Within r2SCAN, interstitial H in Sc3NbC3 in Pm-3m is found to have a binding energy of one added H atom of 1.05 eV, a volume that one added H atom takes up of 0.3 Å³ and a change of the cell's net moment with one H atom added of 0.00 μB.
Ti6Zr2GdBa6NaO24 in Cm was studied in r2SCAN (remark: the magnetic order is undecided), where its largest atomic moment equals 6.89 μB, its magnetisation equals 0.15 T and its lead of parallel spins over the best other order equals 0.0 meV per magnetic atom.
Within r2SCAN, Al14Zr4Ba4Te in P2/m is found to have an energy of formation of -0.52 eV/atom.
A (010)-oriented surface of Hg2AgBa2CsTe2Se2F2 in Cm was studied in r2SCAN+rVV10 (remark: perhaps lowered by a distortion), where its surface energy equals 0.75 J/m2.
Within r2SCAN, AlOs2Re2W2V3 in I4/mmm is found to have a bulk modulus of 299 GPa.
Within r2SCAN, Rb4Nb9O16 in C2/m is found to have an energy of formation of -2.48 eV/atom.
Hf4Te5 in Pmmn was studied in r2SCAN+rVV10, where its net moment equals 0.00 μB/atom.
Ag2LiSbS4 in Pmn21 (start: r²SCAN) was studied in G0W0 from r2SCAN, where its least direct gap by G0W0 from r2SCAN equals 1.83 eV and its excess of the least direct gap over the band gap by G0W0 from r2SCAN equals 0.00 eV.